Calculated properties

- Ti₂Rh (I4/mmm): r2SCAN current spin polarisation (positive for majority spin) 0.0 %, min. plasma freq. over all directions 3.25 eV, maximum plasma frequency over all directions 4.29 eV, ρ_0λ 15.0 10⁻¹⁶ Ω m², resistivity times electron mean free path along the axis where the product is smallest 13.0 10⁻¹⁶ Ω m², resistivity–mean free path product along the least favorable axis 21.9 10⁻¹⁶ Ω m²
- MgIr4Al3 (I4/mmm): r2SCAN total magnetic moment per atom 0.00 μB/atom
- CoSbTe (Pmn2₁): r2SCAN total magnetic moment per atom 0.00 μB/atom
- NiSi (Pmmn): phonons alone in r2SCAN, at 300 K mean free path of conduction electrons at room temperature with the r2SCAN meta-GGA 15.5 nm
- LiCoNiAl₄ (P4/mmm): r2SCAN computed energy gap 0.00 eV
- Tl₁₂V₄As₂O₂₁ (P3̄1m): r2SCAN crystallographic density D_x 7.35 g cm⁻³, E_hull (compound itself excluded from the hull) 6 meV/atom, crystal binding energy relative to isolated atoms 4.44 eV/atom
- Cs2Ba2SnTe (P21/m): r2SCAN crystallographic density D_x 4.45 g cm⁻³, E_hull (compound itself excluded from the hull) 52 meV/atom, crystal binding energy relative to isolated atoms 2.78 eV/atom
- Ga2S3 (Pmmn): r2SCAN, of the electrons alone n_max − n_min 0.249, refractive index (RI) 2.241 [experimental value: Ga2S3 (β, monoclinic, Cc): size of the birefringence 0.0239 (single crystal)]
- Li2IBr (Pna21): r2SCAN+rVV10 maximum electromechanical coupling coefficient k_t² 5.3 %, piezoelectric charge coefficient d_33 along the direction of its maximum 17.0 pC/N, highest longitudinal piezoelectric stress constant 0.27 C m⁻², largest transverse piezoelectric stress coefficient e31,f of a film clamped in plane 0.27 C m⁻², highest longitudinal piezoelectric g constant 333.0 mV m/N, max. harvester FoM e31,f²/ε 1.5 GPa
- MgPd₂Cd (P4/mmm): r2SCAN V/N 16.3 Å³ per atom
- CuI (Cmcm): r2SCAN+rVV10 crystallographic density D_x 5.80 g cm⁻³, E_hull (compound itself excluded from the hull) 85 meV/atom, crystal binding energy relative to isolated atoms 2.90 eV/atom [experimental value: CuI (F-43m): cohesive energy 2.65 eV per atom; CuI (marshite, F-43m): density 5.62 g/cm³ (298 K)]
- Ba2BiSbO6 (R-3): r2SCAN m*_DOS,e 0.77 m_e, electron effective mass in the lightest direction 0.36 m_e, maximum directional electron effective mass 0.38 m_e, interband spacing to the next-higher band at the electron band edge 2.52 eV, valence-band DOS effective mass 3.01 m_e, lowest hole effective mass in any crystal direction 0.80 m_e